Simulation summary

| Crystal | Functional | Singlet–triplet gap of the inserting species [kJ mol⁻¹] |
|---|---|---|
| insertion of AlH into the H₃C–SiH₃ bond | CCSD(T) (PySCF, basis: cc-pV(T+d)Z) | 182.34 |